DFT results

According to SevenNet-l3i5 (machine-learned potential), tetragonal Pb2TaSnO6 (#123) has a heat of formation of -1.71 eV atom⁻¹. According to PBE+D3(BJ), hexagonal Mo2VReS8 (#187) (under biaxial strain of -1% in the (0001) plane) has a net magnetic moment μ of 0.05 μ_B/atom. According to GW (G0W0@PBE), AgCu3OS (R3m) has a calculated energy band gap of 1.79 eV. At the HSE06@PBE level, tetragonal Sr2HfZrO6 (#123) (with the lattice vectors of Ba2HfZrO6) shows a calculated energy band gap of 5.27 eV. At the DFT (r2SCAN) level, Pb6S5Se (C2/m) (+3% biaxial strain in the (001) plane) shows a V/N of 28.0 Å³/atom. At the DFT (PBE) level, monoclinic HfO2 (P21/c) (+1.5% biaxial strain in the (100) plane) shows a strain energy of 6.337 meV/atom and a mean biaxial stress (tension positive) of 5.763 GPa. At the DFT (PBE) level, Sr2Ca2Bi2O (Imm2) shows a heat of formation of -1.58 eV atom⁻¹. According to PET-OMat-S (machine-learned potential), monoclinic Sc2GaAlO6 (#8) has a V/N of 11.4 Å³/atom. Experiment gives CaF2 (fluorite) a refractive index of 1.434 (single crystal, average index). Experiment gives CaF2 (fluorite, Fm-3m) an electronic permittivity of 2.06 (above 10^12 Hz). According to DFT (r2SCAN), cotunnite-type CaF2 has an average high-frequency dielectric constant of 2.332 and a polarization-averaged long-wavelength refractive index of 1.527. At the DFT (PBE) level, hexagonal MnMoCN (#187) (shear strain of +2.25% between the [0001] and [1-100] directions) shows a DOS near E_F (about ±0.2 eV) of 0.650 states/eV per atom, a spin polarization near the Fermi level of -9.92 % and a largest on-site spin moment of 2.399 Bohr magnetons. At the DFT (PBEsol) level, monoclinic GePb5C5Sn (#8) (under biaxial strain of +3% in the (001) plane) shows a strain energy of 18.91 meV/atom and a mean biaxial stress (tension positive) of 4.919 GPa. At the DFT (LDA) level, Ge2SnMgO4 (P4mm) shows a V/N of 14.6 Å³/atom.